DFT results

Within PBEsol ΔSCF on r2SCAN+rVV10 geometries, an N atom (in F4H2NW; bonded to 2 H and W) of the adsorbed product of the step N-WF5* + NH3 → N-WF4(NH2)* + HF (earlier: WF6 binds at N-H and loses F as HF) on β-Si<sub>3</sub>N<sub>4</sub>(0001) surface with 6.0 NH<sub>2</sub> and 6.0 NH groups per nm² (coverage 0.67 per nm²) (remark: its lab check passed, but had no case like this; the product may have lower forms) is found to have a N 1s binding energy (referenced to the vacuum level of the adsorbate-free surface, calibrated to one measured line) of 402.10 eV and a binding energy offset of the nitrogen 1s photoemission peak from the substrate's own peak of 1.55 eV. An N atom (bonded to 2 H, and to 2 Ir of the surface) of intact adsorbed NH2 on bare Ir(111) (coverage 0.98 per nm²) was studied in RPBE ΔSCF on r2SCAN+rVV10 geometries, where its E<sub>B</sub>(N 1s) (E<sub>F</sub> = 0, calibrated to one experimental line) equals 398.49 eV. Within r2SCAN ΔSCF on r2SCAN+rVV10 geometries, an N atom (in C8H23HfN4; bonded to 2 C and Hf; one of 2 alike) of the adsorbed product of the step O-Hf(NEtMe)3* + Me2NNH2 → O-Hf(NEtMe)2(NHNMe2)* + HNEtMe (earlier: Hf(NEtMe)4 binds at O-H and loses NEtMe as HNEtMe) on α-cristobalite SiO2(101) with 4.9 single silanols per nm² (coverage 0.61 per nm²) (remark: its lab check passed, but had no case like this; the product may have lower forms) is found to have a N 1s binding energy (referenced to the vacuum level of the adsorbate-free surface, calibrated to one measured line) of 402.61 eV. An N atom (bonded to 2 C, and to Hf of the surface) of intact adsorbed pyridine on bare monoclinic HfO2(-111) (coverage 0.76 per nm²) was studied in PBEsol ΔSCF on r2SCAN+rVV10 geometries (remark: its lab check passed, but had no case like this), where its N 1s binding energy (referenced to the vacuum level of the adsorbate-free surface, calibrated to one measured line) equals 405.35 eV.